compound & symmetry & system & theory & remark & overall reaction energy per atom removed [eV] \\
\hline
GaF$_{3}$(s) & R-3c & etch reaction GaF3(s) + 2 CO(g) → GaF3(CO)2(g) & RPBE//r2SCAN+rVV10 & only r2SCAN+rVV10 has a lab check's verdict & 0.65 \\